formula	symmetry	system	method	result	experimental value
cuprite-type Ag2O	Pn-3m, no. 224	F substitutional on O (F_O), 1 in 8	DFT (LDA)	calculated highest occupied to lowest unoccupied eigenvalue gap 0.000 eV	-
MoFePt2	P4/mmm, no. 123	-	DFT-PBE	density of states within about 0.2 eV of the Fermi energy 0.609 states/eV per atom; ⟨vF⟩ 4.542 10⁵ m/s; spin polarization near the Fermi level -29.88 %; highest spin magnetic moment among all atomic sites 2.957 Bohr magnetons	-
theta-Al2O3	-	(100) surface, 11.5 Å film	revPBE+D3(BJ)	ionisation energy 7.0 eV	-
wurtzite AlN	P63mc	(10-10) surface, 21.4 Å film	HSE06@PBE	electron affinity χ 2.4 eV	AlN (P63mc): electron affinity 1.9 eV